At the HSE06-D3(BJ)//r2SCAN+rVV10 level, the etch step (*Si)3Si• + IF5(g) → (*Si)3SiF + IF4(g) (the dangling bond taking F from IF5) on Si(111):H (1 H per top Si) (1.15 nm² cell) (remark: not checked against measurements) shows a reactant adsorption energy (negative if bound) of -0.42 eV and an energy of the separated products relative to the separated reactants of -1.73 eV.

At the RPBE//r2SCAN+rVV10 level, the reaction SiMe3(NMe2) → SiMe3* + NMe2* (dissociative adsorption) on Re(0001) clean surface (1.05 nm² cell) (remark: not checked against measurements) shows an adsorption energy before reaction (negative if bound) of 0.66 eV and a ΔE_rxn from the separated reactants to the product of 0.35 eV.